Simulation summary

hydroxyl-covered wurtzite-type ZnO(0001) bearing 5.6 bridge-bonded OH groups per square nanometer, surface Zn atom (bonded to 4 O, and to Cl of the adsorbate; 1.1 Å below the adsorbate-free surface's top heavy atom) beside intact adsorbed HfCl4, adsorbed at an areal density of 0.92/nm² / HSE06 ΔSCF on r2SCAN+rVV10 geometries (remark: its lab check passed, but had no case like this; the slab has an unscreened polarization field; the slab's own field lowers the top's lines by roughly 0.2 eV against the substrate's; a bond of the surface opens) / Zn 2p3/2 core-level shift with respect to the substrate line 0.40 eV